Calculated properties

| Crystal | Symmetry | Method | Electron m* at 19° relative to the c axis [m0] | Electron effective mass m* along a direction tilted 19° from the reciprocal axis a* [m0] | Electron effective mass along the b axis [m0] |
|---|---|---|---|---|---|
| ThTl<sub>2</sub>I<sub>2</sub>Br<sub>4</sub> | C2/m, no. 12 | r²SCAN+rVV10 | 1.1 | 1.9 | 3.9 |